First-principles data

BEEF-vdW run on MnFe3Ni2 in P4mm, (110) surface, 8.0 Å film finished: E_vac − E_F = 4.79 eV
HSE06+D3 run on SnPtSSe3 in Cm finished: lattice parameter a = 13.17 Å, unit-cell edge length b = 3.717 Å, c = 6.413 Å, density = 6.909 g/cm3, ⟨d_NN⟩ = 2.476 Å, cell angle beta (conventional cell) = 116.8 deg